At the one-shot HSE06 on r²SCAN+rVV10 orbitals and geometries level, a freestanding rutile-type TiO2 (P42/mnm) nanosheet with (100) faces and a thickness of 10 cation layers (pristine surface) (remark: not checked against measurements; these methods wrongly put other TiO2 phases below rutile) shows an energy with the rutile-structured bulk (P42/mnm) taken as zero of 127.7 meV per cation.